DFT results

[r2SCAN+rVV10] initially bare tetragonal SrTiO3(001), TiO2-ended, after adsorbing 9.9 HF per nm², 1.21 nm² cell (remark: a rebuilt layer, which a real surface needn't reach; from a provisional projection): mean ICOHP in the starting surface of the titanium–oxygen back bonds that remain intact, surface Ti subsequently bonded to 2 added F = -5.05 eV, mean ICOHP of the intact Ti–O back bonds after modification, for surface Ti bonded to 2 added F = -4.90 eV